{"compound": "dried amorphous SiO2, with strained, exposed Si and 1.4 free OH per nm²", "system": "C atom (bonded to 3 H and Si; C-Si 1.84 Å) of intact adsorbed SiMe3(OEt), coverage 0.69 per nm²", "method": "r2SCAN on r2SCAN+rVV10 geometries", "remark": "one small patch, and a learned potential made the glass; the surface is metastable, as it has a lower form", "Bader charge of C (ground state) [e]": -0.78, "Bader charge of C (with the core hole, counting its charge) [e]": -1.43, "adsorbate's gain of Bader electrons with the core hole (which overstates the charge transfer)": 0.07}